DFT results

At the G₀W₀@r2SCAN (with r2SCAN's spin-orbit coupling added) level, GeSi₂O₆ [P2₁2₁2₁] shows a calculated smallest direct gap from G0W0 with spin-orbit coupling of 8.32 eV and a calculated G0W0+SOC direct–fundamental gap difference of 0.00 eV.
According to G₀W₀@r2SCAN, Ca₃Al₂Si₃O₁₂ [Ia3̄d] has a calculated smallest direct gap from G0W0 with spin-orbit coupling of 8.56 eV and a calculated G0W0+SOC direct–fundamental gap difference of 0.00 eV.
At the G₀W₀@r2SCAN (with r2SCAN's spin-orbit coupling added) level, columbite-type tin dioxide shows a calculated smallest direct gap from G0W0 with spin-orbit coupling of 3.60 eV and a calculated G0W0+SOC direct–fundamental gap difference of 0.00 eV.
According to G₀W₀@r2SCAN (with r2SCAN's spin-orbit coupling added), thallium(I) iodate [R3m] has a calculated smallest direct gap from G0W0 with spin-orbit coupling of 4.16 eV and a calculated G0W0+SOC direct–fundamental gap difference of 0.00 eV.
According to G₀W₀@r2SCAN, calcium metavanadate [I4/mmm] has a calculated smallest direct gap from G0W0 with spin-orbit coupling of 3.13 eV and a calculated G0W0+SOC direct–fundamental gap difference of 0.89 eV.
According to G₀W₀@r2SCAN (with r2SCAN's spin-orbit coupling added), RbBa₂GeO₄F [I4/mcm] has a calculated smallest direct gap from G0W0 with spin-orbit coupling of 6.93 eV and a calculated G0W0+SOC direct–fundamental gap difference of 0.36 eV.
At the G₀W₀@r2SCAN (with r2SCAN's spin-orbit coupling added) level, Ge₂ON₂ [Cmc2₁] shows a calculated smallest direct gap from G0W0 with spin-orbit coupling of 5.17 eV and a calculated G0W0+SOC direct–fundamental gap difference of 0.10 eV.
At the G₀W₀@r2SCAN (with r2SCAN's spin-orbit coupling added) level, Sr8Be2GeSi5B4O28 [P2] shows a calculated smallest direct gap from G0W0 with spin-orbit coupling of 7.75 eV and a calculated G0W0+SOC direct–fundamental gap difference of 0.00 eV.
According to G₀W₀@r2SCAN (with r2SCAN's spin-orbit coupling added), KHgSbTe₃ [Pmn2₁] has a calculated smallest direct gap from G0W0 with spin-orbit coupling of 1.69 eV and a calculated G0W0+SOC direct–fundamental gap difference of 0.00 eV.
According to G₀W₀@r2SCAN (with r2SCAN's spin-orbit coupling added), Tl₂ReTcS₄ [R3̄] has a calculated smallest direct gap from G0W0 with spin-orbit coupling of 1.75 eV and a calculated G0W0+SOC direct–fundamental gap difference of 0.00 eV.
At the G₀W₀@r2SCAN (with r2SCAN's spin-orbit coupling added) level, ScPSe₄ [P2₁] shows a calculated smallest direct gap from G0W0 with spin-orbit coupling of 2.64 eV and a calculated G0W0+SOC direct–fundamental gap difference of 0.04 eV.
At the G₀W₀@r2SCAN (with r2SCAN's spin-orbit coupling added) level, TlGeTe2 [P21/c] shows a calculated smallest direct gap from G0W0 with spin-orbit coupling of 1.07 eV and a calculated G0W0+SOC direct–fundamental gap difference of 0.00 eV.
According to G₀W₀@r2SCAN (with r2SCAN's spin-orbit coupling added), β-lutetium borate has a calculated smallest direct gap from G0W0 with spin-orbit coupling of 8.22 eV and a calculated G0W0+SOC direct–fundamental gap difference of 0.33 eV.
At the G₀W₀@r2SCAN (with r2SCAN's spin-orbit coupling added) level, InAs [Pbam] shows a calculated smallest direct gap from G0W0 with spin-orbit coupling of 0.29 eV and a calculated G0W0+SOC direct–fundamental gap difference of 0.00 eV.
At the G₀W₀@r2SCAN (with r2SCAN's spin-orbit coupling added) level, Tl₆Ti₂O₆S [P2₁/m] shows a calculated smallest direct gap from G0W0 with spin-orbit coupling of 2.47 eV and a calculated G0W0+SOC direct–fundamental gap difference of 0.37 eV.
According to G₀W₀@r2SCAN, silicon carbide [Pbca] has a calculated smallest direct gap from G0W0 with spin-orbit coupling of 3.78 eV and a calculated G0W0+SOC direct–fundamental gap difference of 0.06 eV.
At the G₀W₀@r2SCAN (with r2SCAN's spin-orbit coupling added) level, Sr3Ga2P4 [C2/c] shows a calculated smallest direct gap from G0W0 with spin-orbit coupling of 2.13 eV and a calculated G0W0+SOC direct–fundamental gap difference of 0.10 eV.
According to G₀W₀@r2SCAN, Be₂VBO₆ [C2] has a calculated smallest direct gap from G0W0 with spin-orbit coupling of 4.79 eV and a calculated G0W0+SOC direct–fundamental gap difference of 0.08 eV.
At the G₀W₀@r2SCAN (with r2SCAN's spin-orbit coupling added) level, YNbO₂(SeO₃)₂ [Cmce] shows a calculated smallest direct gap from G0W0 with spin-orbit coupling of 4.10 eV and a calculated G0W0+SOC direct–fundamental gap difference of 0.02 eV.
According to G₀W₀@r2SCAN (with r2SCAN's spin-orbit coupling added), Ca2Sb2O7 [Imma] has a calculated smallest direct gap from G0W0 with spin-orbit coupling of 4.94 eV and a calculated G0W0+SOC direct–fundamental gap difference of 0.29 eV.
At the G₀W₀@r2SCAN (with r2SCAN's spin-orbit coupling added) level, AlGeO₃ [P3̄1m] shows a calculated smallest direct gap from G0W0 with spin-orbit coupling of 6.24 eV and a calculated G0W0+SOC direct–fundamental gap difference of 0.00 eV.
At the G₀W₀@r2SCAN (with r2SCAN's spin-orbit coupling added) level, Mg5Te4S [I-4m2] shows a calculated smallest direct gap from G0W0 with spin-orbit coupling of 3.68 eV and a calculated G0W0+SOC direct–fundamental gap difference of 0.00 eV.
According to G₀W₀@r2SCAN (with r2SCAN's spin-orbit coupling added), PbHf3O8 [P-4m2] has a calculated smallest direct gap from G0W0 with spin-orbit coupling of 3.86 eV and a calculated G0W0+SOC direct–fundamental gap difference of 0.39 eV.
At the G₀W₀@r2SCAN (with r2SCAN's spin-orbit coupling added) level, B2 potassium iodide shows a calculated smallest direct gap from G0W0 with spin-orbit coupling of 5.85 eV and a calculated G0W0+SOC direct–fundamental gap difference of 0.16 eV.
At the G₀W₀@r2SCAN (with r2SCAN's spin-orbit coupling added) level, Ba₃Be₄Si₄B₄O₂₁ [P2₁] shows a calculated smallest direct gap from G0W0 with spin-orbit coupling of 9.45 eV and a calculated G0W0+SOC direct–fundamental gap difference of 0.18 eV.
According to G₀W₀@r2SCAN (with r2SCAN's spin-orbit coupling added), Ca₂MgTe₃ [P3̄m1] has a calculated smallest direct gap from G0W0 with spin-orbit coupling of 3.89 eV and a calculated G0W0+SOC direct–fundamental gap difference of 0.85 eV.
At the G₀W₀@r2SCAN (with r2SCAN's spin-orbit coupling added) level, rutile-type calcium bromide [P4₂/mnm] shows a calculated smallest direct gap from G0W0 with spin-orbit coupling of 7.27 eV and a calculated G0W0+SOC direct–fundamental gap difference of 0.00 eV.
According to G₀W₀@r2SCAN (with r2SCAN's spin-orbit coupling added), tin(IV) pyrophosphate [P2₁/c] has a calculated smallest direct gap from G0W0 with spin-orbit coupling of 8.05 eV and a calculated G0W0+SOC direct–fundamental gap difference of 0.13 eV.
According to G₀W₀@r2SCAN (with r2SCAN's spin-orbit coupling added), SrPb4SeS4 [I4/m] has a calculated smallest direct gap from G0W0 with spin-orbit coupling of 1.38 eV and a calculated G0W0+SOC direct–fundamental gap difference of 0.02 eV.
According to G₀W₀@r2SCAN (with r2SCAN's spin-orbit coupling added), ZnSiCO [R3m] has a calculated smallest direct gap from G0W0 with spin-orbit coupling of 3.56 eV and a calculated G0W0+SOC direct–fundamental gap difference of 0.00 eV.
According to G₀W₀@r2SCAN (with r2SCAN's spin-orbit coupling added), Y2Zr4O11 [Cm] has a calculated smallest direct gap from G0W0 with spin-orbit coupling of 6.29 eV and a calculated G0W0+SOC direct–fundamental gap difference of 0.20 eV.
At the G₀W₀@r2SCAN (with r2SCAN's spin-orbit coupling added) level, MgIn2Te4 [R-3m] shows a calculated smallest direct gap from G0W0 with spin-orbit coupling of 1.26 eV and a calculated G0W0+SOC direct–fundamental gap difference of 0.00 eV.